Relaxed structures from a DFT study of cyclo[CH2CH2CH2CH2CH] adsorbed on Al-terminated NiAl(100)

They can include metastable forms and reference structures, such as a clean host or a free molecule. Learned potentials proposed many of the starting structures, and made any amorphous part.

A slab (Al48C5H9Ni36), relaxed in rev-vdW-DF2 with the first 48 atoms held:
98
Lattice="10.3862 0 0 -3.9947 9.5872 0 0 0 27.5" pbc="T T F"
Al 1.997 0.4 6
Al 5.992 1.198 6
Al -0.399 1.997 6
Al 3.595 2.796 6
Al 7.59 3.595 6
Al 1.198 4.394 6
Al 5.193 5.193 6
Al -1.198 5.992 6
Al 2.796 6.791 6
Al 6.791 7.59 6
Al 0.399 8.389 6
Al 4.394 9.188 6
Ni 0 0 7.44
Ni 3.995 0.799 7.44
Ni 7.989 1.598 7.44
Ni 1.598 2.397 7.44
Ni 5.593 3.196 7.44
Ni -0.799 3.995 7.44
Ni 3.196 4.794 7.44
Ni 7.19 5.593 7.44
Ni 0.799 6.392 7.44
Ni 4.794 7.19 7.44
Ni -1.598 7.989 7.44
Ni 2.397 8.788 7.44
Al 1.997 0.4 8.881
Al 5.992 1.198 8.881
Al -0.399 1.997 8.881
Al 3.595 2.796 8.881
Al 7.59 3.595 8.881
Al 1.198 4.394 8.881
Al 5.193 5.193 8.881
Al -1.198 5.992 8.881
Al 2.796 6.791 8.881
Al 6.791 7.59 8.881
Al 0.399 8.389 8.881
Al 4.394 9.188 8.881
Ni 0 0 10.321
Ni 3.995 0.799 10.321
Ni 7.989 1.598 10.321
Ni 1.598 2.397 10.321
Ni 5.593 3.196 10.321
Ni -0.799 3.995 10.321
Ni 3.196 4.794 10.321
Ni 7.19 5.593 10.321
Ni 0.799 6.392 10.321
Ni 4.794 7.19 10.321
Ni -1.598 7.989 10.321
Ni 2.397 8.788 10.321
Al 3.596 2.791 11.748
Al 1.187 4.396 11.75
Al 1.979 0.388 11.777
Al 6.001 1.194 11.784
Al -0.409 1.984 11.768
Al 7.588 3.577 11.779
Al 5.192 5.218 11.774
Al -1.206 5.995 11.77
Al 2.808 6.807 11.776
Al 6.794 7.594 11.779
Al 0.425 8.396 11.778
Al 4.399 9.189 11.798
Ni 3.971 0.809 13.234
Ni 1.607 2.413 13.198
Ni 5.553 3.22 13.219
Ni -0.802 4.002 13.234
Ni 3.17 4.777 13.184
Ni 0.802 6.38 13.216
Ni 8.005 1.551 13.34
Ni 7.193 5.559 13.272
Ni 4.8 7.244 13.336
Ni -1.533 7.991 13.264
Ni 2.455 8.8 13.322
Ni 6.343 9.578 13.351
Al 1.995 0.413 14.608
Al 5.945 1.237 14.605
Al -0.355 2.045 14.57
Al 3.571 2.81 14.62
Al 7.566 3.573 14.612
Al 1.204 4.396 14.622
Al 5.152 5.197 14.605
Al -1.174 5.977 14.627
Al 2.78 6.739 14.604
Al 6.859 7.564 14.564
Al 0.446 8.394 14.63
Al 4.388 9.187 14.843
H 6.368 7.867 16.674
H 9.609 1.571 16.86
C 4.572 9.21 16.861
H 3.587 8.882 17.243
C 5.655 8.267 17.448
C 8.873 0.997 17.485
H 7.986 1.643 17.564
H 5.208 7.361 17.887
H -2.999 9.472 17.991
C 6.468 9.09 18.471
C 9.553 0.687 18.822
H -0.284 1.543 19.243
H 6.777 8.497 19.343
H 8.789 0.381 19.557

A slab (Al48C5H9Ni36), relaxed in rev-vdW-DF2 with the first 48 atoms held:
98
Lattice="10.3862 0 0 -3.9947 9.5872 0 0 0 27.5" pbc="T T F"
Al 1.997 0.4 6
Al 5.992 1.198 6
Al -0.399 1.997 6
Al 3.595 2.796 6
Al 7.59 3.595 6
Al 1.198 4.394 6
Al 5.193 5.193 6
Al -1.198 5.992 6
Al 2.796 6.791 6
Al 6.791 7.59 6
Al 0.399 8.389 6
Al 4.394 9.188 6
Ni 0 0 7.44
Ni 3.995 0.799 7.44
Ni 7.989 1.598 7.44
Ni 1.598 2.397 7.44
Ni 5.593 3.196 7.44
Ni -0.799 3.995 7.44
Ni 3.196 4.794 7.44
Ni 7.19 5.593 7.44
Ni 0.799 6.392 7.44
Ni 4.794 7.19 7.44
Ni -1.598 7.989 7.44
Ni 2.397 8.788 7.44
Al 1.997 0.4 8.881
Al 5.992 1.198 8.881
Al -0.399 1.997 8.881
Al 3.595 2.796 8.881
Al 7.59 3.595 8.881
Al 1.198 4.394 8.881
Al 5.193 5.193 8.881
Al -1.198 5.992 8.881
Al 2.796 6.791 8.881
Al 6.791 7.59 8.881
Al 0.399 8.389 8.881
Al 4.394 9.188 8.881
Ni 0 0 10.321
Ni 3.995 0.799 10.321
Ni 7.989 1.598 10.321
Ni 1.598 2.397 10.321
Ni 5.593 3.196 10.321
Ni -0.799 3.995 10.321
Ni 3.196 4.794 10.321
Ni 7.19 5.593 10.321
Ni 0.799 6.392 10.321
Ni 4.794 7.19 10.321
Ni -1.598 7.989 10.321
Ni 2.397 8.788 10.321
Al 3.596 2.79 11.748
Al 1.187 4.396 11.749
Al 1.979 0.388 11.777
Al 6.001 1.194 11.784
Al -0.41 1.984 11.77
Al 7.588 3.576 11.78
Al 5.193 5.216 11.774
Al -1.206 5.995 11.77
Al 2.808 6.806 11.775
Al 6.794 7.593 11.779
Al 0.424 8.396 11.778
Al 4.399 9.189 11.798
Ni 3.969 0.809 13.233
Ni 1.606 2.413 13.196
Ni 5.555 3.218 13.223
Ni -0.8 4.001 13.232
Ni 3.169 4.775 13.183
Ni 0.801 6.379 13.216
Ni 8.004 1.55 13.342
Ni 7.194 5.557 13.275
Ni 4.8 7.243 13.334
Ni -1.534 7.992 13.266
Ni 2.455 8.798 13.321
Ni 6.342 9.577 13.351
Al 1.993 0.415 14.609
Al 5.943 1.233 14.606
Al -0.355 2.044 14.576
Al 3.571 2.809 14.619
Al 7.57 3.571 14.616
Al 1.204 4.394 14.621
Al 5.151 5.196 14.605
Al -1.173 5.977 14.627
Al 2.78 6.737 14.601
Al 6.857 7.563 14.564
Al 0.446 8.393 14.63
Al 4.387 9.185 14.843
H 6.383 7.879 16.672
H 9.605 1.512 16.945
C 4.55 9.166 16.861
H 3.562 8.826 17.225
C 5.626 8.212 17.439
C 8.84 0.936 17.526
H 7.955 1.588 17.587
H 5.183 7.271 17.8
H -3.056 9.379 18.137
C 6.38 8.989 18.542
C 9.454 0.581 18.885
H -0.4 1.419 19.36
H 6.63 8.36 19.408
H 8.654 0.256 19.571

A slab (Al48C5H9Ni36), relaxed in rev-vdW-DF2 with the first 48 atoms held:
98
Lattice="10.3862 0 0 -3.9947 9.5872 0 0 0 27.5" pbc="T T F"
Al 1.997 0.4 6
Al 5.992 1.198 6
Al -0.399 1.997 6
Al 3.595 2.796 6
Al 7.59 3.595 6
Al 1.198 4.394 6
Al 5.193 5.193 6
Al -1.198 5.992 6
Al 2.796 6.791 6
Al 6.791 7.59 6
Al 0.399 8.389 6
Al 4.394 9.188 6
Ni 0 0 7.44
Ni 3.995 0.799 7.44
Ni 7.989 1.598 7.44
Ni 1.598 2.397 7.44
Ni 5.593 3.196 7.44
Ni -0.799 3.995 7.44
Ni 3.196 4.794 7.44
Ni 7.19 5.593 7.44
Ni 0.799 6.392 7.44
Ni 4.794 7.19 7.44
Ni -1.598 7.989 7.44
Ni 2.397 8.788 7.44
Al 1.997 0.4 8.881
Al 5.992 1.198 8.881
Al -0.399 1.997 8.881
Al 3.595 2.796 8.881
Al 7.59 3.595 8.881
Al 1.198 4.394 8.881
Al 5.193 5.193 8.881
Al -1.198 5.992 8.881
Al 2.796 6.791 8.881
Al 6.791 7.59 8.881
Al 0.399 8.389 8.881
Al 4.394 9.188 8.881
Ni 0 0 10.321
Ni 3.995 0.799 10.321
Ni 7.989 1.598 10.321
Ni 1.598 2.397 10.321
Ni 5.593 3.196 10.321
Ni -0.799 3.995 10.321
Ni 3.196 4.794 10.321
Ni 7.19 5.593 10.321
Ni 0.799 6.392 10.321
Ni 4.794 7.19 10.321
Ni -1.598 7.989 10.321
Ni 2.397 8.788 10.321
Al 4.397 9.183 11.748
Al 1.998 0.421 11.78
Al 5.988 1.199 11.752
Al -0.387 2.013 11.772
Al 3.586 2.804 11.784
Al 7.614 3.606 11.772
Al 1.196 4.396 11.801
Al 5.17 5.186 11.779
Al -1.195 5.991 11.781
Al 2.784 6.776 11.772
Al 6.798 7.582 11.764
Al 0.398 8.366 11.779
Ni 4.013 0.776 13.237
Ni 7.988 1.577 13.197
Ni 5.629 3.182 13.21
Ni 4.796 7.197 13.218
Ni 2.416 8.81 13.207
Ni 6.382 9.576 13.194
Ni 1.592 2.455 13.335
Ni -0.751 3.996 13.34
Ni 7.145 5.594 13.266
Ni -1.622 8.033 13.278
Ni 3.13 4.785 13.359
Ni 0.811 6.336 13.352
Al 1.983 0.435 14.628
Al 6.013 1.192 14.619
Al -0.429 1.939 14.594
Al 3.66 2.764 14.6
Al 7.6 3.573 14.6
Al 5.171 5.175 14.62
Al -1.249 6.019 14.561
Al 2.826 6.852 14.578
Al 6.757 7.609 14.625
Al 0.417 8.384 14.6
Al 4.401 9.194 14.624
Al 1.18 4.39 14.87
H -1.14 5.83 16.833
C 1.298 4.368 16.908
H 2.502 6.252 16.851
H 1.987 3.526 17.104
H -0.728 3.459 17.171
H 0.505 7.412 17.352
C 1.842 5.666 17.538
C -0.029 4.159 17.663
C -0.606 5.569 17.785
C 0.609 6.497 17.965
H 2.485 5.445 18.409
H -1.37 5.674 18.57
H 0.163 3.754 18.675
H 0.701 6.833 19.009

A slab (Al48C5H9Ni36), relaxed in rev-vdW-DF2 with the first 48 atoms held:
98
Lattice="10.3862 0 0 -3.9947 9.5872 0 0 0 27.5" pbc="T T F"
Al 1.997 0.4 6
Al 5.992 1.198 6
Al -0.399 1.997 6
Al 3.595 2.796 6
Al 7.59 3.595 6
Al 1.198 4.394 6
Al 5.193 5.193 6
Al -1.198 5.992 6
Al 2.796 6.791 6
Al 6.791 7.59 6
Al 0.399 8.389 6
Al 4.394 9.188 6
Ni 0 0 7.44
Ni 3.995 0.799 7.44
Ni 7.989 1.598 7.44
Ni 1.598 2.397 7.44
Ni 5.593 3.196 7.44
Ni -0.799 3.995 7.44
Ni 3.196 4.794 7.44
Ni 7.19 5.593 7.44
Ni 0.799 6.392 7.44
Ni 4.794 7.19 7.44
Ni -1.598 7.989 7.44
Ni 2.397 8.788 7.44
Al 1.997 0.4 8.881
Al 5.992 1.198 8.881
Al -0.399 1.997 8.881
Al 3.595 2.796 8.881
Al 7.59 3.595 8.881
Al 1.198 4.394 8.881
Al 5.193 5.193 8.881
Al -1.198 5.992 8.881
Al 2.796 6.791 8.881
Al 6.791 7.59 8.881
Al 0.399 8.389 8.881
Al 4.394 9.188 8.881
Ni 0 0 10.321
Ni 3.995 0.799 10.321
Ni 7.989 1.598 10.321
Ni 1.598 2.397 10.321
Ni 5.593 3.196 10.321
Ni -0.799 3.995 10.321
Ni 3.196 4.794 10.321
Ni 7.19 5.593 10.321
Ni 0.799 6.392 10.321
Ni 4.794 7.19 10.321
Ni -1.598 7.989 10.321
Ni 2.397 8.788 10.321
Al 5.998 1.188 11.75
Al 3.59 2.794 11.748
Al 1.994 0.379 11.777
Al -0.403 2.023 11.778
Al 7.599 3.612 11.775
Al 1.191 4.401 11.784
Al 5.215 5.201 11.774
Al -1.2 5.998 11.798
Al 2.78 6.782 11.78
Al 6.793 7.594 11.779
Al 0.391 8.374 11.769
Al 4.399 9.182 11.77
Ni 4.006 0.813 13.198
Ni 7.977 1.596 13.216
Ni 1.616 2.379 13.234
Ni 5.587 3.165 13.184
Ni 3.232 4.766 13.219
Ni 2.404 8.789 13.234
Ni -0.024 0.062 13.263
Ni -0.811 4.053 13.322
Ni 7.236 5.619 13.334
Ni 0.748 6.388 13.341
Ni 4.761 7.18 13.273
Ni -1.588 7.941 13.351
Al 2.011 0.402 14.608
Al 5.991 1.204 14.622
Al -0.414 2.042 14.63
Al 3.617 2.779 14.619
Al 7.548 3.56 14.603
Al 1.25 4.365 14.607
Al 5.212 5.155 14.605
Al 2.784 6.761 14.614
Al 6.74 7.642 14.562
Al 0.426 8.448 14.572
Al 4.371 9.205 14.627
Al -1.199 5.985 14.843
H 7.188 7.294 16.663
C -1.263 6.161 16.86
H 0.13 7.876 16.869
H -1.185 5.125 17.24
C -2.555 6.792 17.441
C -0.118 6.976 17.491
H 0.821 6.407 17.576
H 7.167 6.029 17.875
H -2.117 8.856 17.984
C -2.117 7.861 18.465
C -0.676 7.48 18.826
H -2.789 7.919 19.333
H -0.102 8.316 19.254
H -0.669 6.655 19.559

A slab (Al48C5H9Ni36), relaxed in rev-vdW-DF2 with the first 48 atoms held:
98
Lattice="10.3862 0 0 -3.9947 9.5872 0 0 0 27.5" pbc="T T F"
Al 1.997 0.4 6
Al 5.992 1.198 6
Al -0.399 1.997 6
Al 3.595 2.796 6
Al 7.59 3.595 6
Al 1.198 4.394 6
Al 5.193 5.193 6
Al -1.198 5.992 6
Al 2.796 6.791 6
Al 6.791 7.59 6
Al 0.399 8.389 6
Al 4.394 9.188 6
Ni 0 0 7.44
Ni 3.995 0.799 7.44
Ni 7.989 1.598 7.44
Ni 1.598 2.397 7.44
Ni 5.593 3.196 7.44
Ni -0.799 3.995 7.44
Ni 3.196 4.794 7.44
Ni 7.19 5.593 7.44
Ni 0.799 6.392 7.44
Ni 4.794 7.19 7.44
Ni -1.598 7.989 7.44
Ni 2.397 8.788 7.44
Al 1.997 0.4 8.881
Al 5.992 1.198 8.881
Al -0.399 1.997 8.881
Al 3.595 2.796 8.881
Al 7.59 3.595 8.881
Al 1.198 4.394 8.881
Al 5.193 5.193 8.881
Al -1.198 5.992 8.881
Al 2.796 6.791 8.881
Al 6.791 7.59 8.881
Al 0.399 8.389 8.881
Al 4.394 9.188 8.881
Ni 0 0 10.321
Ni 3.995 0.799 10.321
Ni 7.989 1.598 10.321
Ni 1.598 2.397 10.321
Ni 5.593 3.196 10.321
Ni -0.799 3.995 10.321
Ni 3.196 4.794 10.321
Ni 7.19 5.593 10.321
Ni 0.799 6.392 10.321
Ni 4.794 7.19 10.321
Ni -1.598 7.989 10.321
Ni 2.397 8.788 10.321
Al 5.989 1.203 11.748
Al 1.996 0.377 11.78
Al -0.398 2.02 11.779
Al 3.588 2.803 11.764
Al 7.602 3.61 11.771
Al 1.195 4.395 11.781
Al 5.216 5.2 11.779
Al -1.197 5.99 11.801
Al 2.772 6.78 11.773
Al 6.8 7.582 11.784
Al 0.387 8.373 11.772
Al 4.398 9.187 11.752
Ni 10.368 0.022 13.236
Ni 4.003 0.809 13.194
Ni 7.97 1.575 13.206
Ni 5.59 3.189 13.218
Ni 4.756 7.204 13.21
Ni 2.397 8.808 13.197
Ni 1.622 2.353 13.278
Ni 3.24 4.792 13.265
Ni 0.75 6.39 13.341
Ni -1.593 7.93 13.335
Ni -0.811 4.049 13.351
Ni 7.255 5.601 13.357
Al 2.011 0.364 14.628
Al 5.985 1.192 14.624
Al -0.418 2.001 14.6
Al 3.629 2.776 14.626
Al 7.56 3.534 14.575
Al 1.248 4.366 14.561
Al 5.215 5.211 14.619
Al 2.785 6.812 14.602
Al 6.725 7.621 14.599
Al 0.428 8.446 14.595
Al 4.373 9.193 14.62
Al -1.182 5.995 14.87
H 7.855 4.135 16.829
H 1.106 4.509 16.834
C -1.306 6.007 16.906
H -1.985 6.857 17.105
H 0.731 6.886 17.183
H -0.558 2.946 17.353
C -1.872 4.712 17.526
C 0.019 6.193 17.669
C 0.576 4.775 17.787
C -0.653 3.865 17.962
H 7.863 4.936 18.389
H 1.337 4.656 18.573
H -0.171 6.596 18.682
H -0.756 3.534 19.006
